Compound & System & Functional & Remark & C 1s core-electron binding energy (CEBE) from the adsorbate-free substrate's vacuum level on a scale anchored to one measured line [eV] \\
\hline
SiO₂(101) (α-cristobalite, single SiOH: 4.9 nm⁻²) & C atom (in a molecule with no bond to the surface; bonded to 2 C; one of 2 alike) of intact adsorbed 3-hexyne, coverage 0.61 per nm² & PBEsol ΔSCF on r²SCAN+rVV10 geometries & its lab check passed, but had no case like this & 290.02 \\